Computed values

V2FeB2 [P4/mbm] / r2SCAN meta-GGA / K0 262 GPa
Lu2NiAg [P4/mmm] / r2SCAN meta-GGA / K0 90 GPa
Li8Hg [I4/mmm] / r2SCAN meta-GGA / K0 18 GPa
UNbC2 [R-3m] / r2SCAN meta-GGA / K0 217 GPa
SrAcCrO4 [I4mm] / r2SCAN meta-GGA / K0 150 GPa
calcium magnesium silicide [Pnma] / r2SCAN meta-GGA / K0 53 GPa
zircon-type scandium orthoarsenate / r2SCAN meta-GGA / K0 162 GPa
Hf5MnZn4 [P4/mmm] / r2SCAN meta-GGA / K0 133 GPa
BaReN3 [C2/c] / r2SCAN meta-GGA / K0 64 GPa
Mg3In [R-3m] / r2SCAN+rVV10 / K0 46 GPa
Tl2HgTe2 [Pbam] / r2SCAN+rVV10 / K0 18 GPa
Sr2Cu3Ge5 [Ibam] / r2SCAN meta-GGA / K0 76 GPa
Ca2Zn5Si [Cmcm] / r2SCAN meta-GGA / K0 64 GPa
Nb3N2 [R-3c] / r2SCAN+rVV10 / K0 293 GPa
Fe5AlSi4 [P4/mmm] / DFT (PBEsol) / K0 245 GPa
calcium zinc phosphate [P-1] / r2SCAN meta-GGA / K0 68 GPa
CeRuSn [C2/m] / r2SCAN+rVV10 / K0 93 GPa
K2NpO4 [I4/mmm] / r2SCAN meta-GGA / K0 65 GPa
AcGaO3 [Pm-3m] / r2SCAN meta-GGA / K0 191 GPa
TiPd5Si [P4/mmm] / r2SCAN meta-GGA / K0 190 GPa
Ti4AgC3 [P63/mmc] / DFT (PBEsol) / K0 176 GPa
TaRu3 [Pm-3m] / r2SCAN meta-GGA / K0 300 GPa
Co5B2P [I4/mcm] / r2SCAN+rVV10 / K0 204 GPa
Sc4As3S [Cmmm] / r2SCAN meta-GGA / K0 95 GPa